Formula & Symmetry & Theory & Density of states within about 0.2 eV of the Fermi level [states/eV per atom] \\
\hline
Ba$_{2}$WO$_{4}$ & I4/mmm, no. 139 & MN15-L & 0.358 \\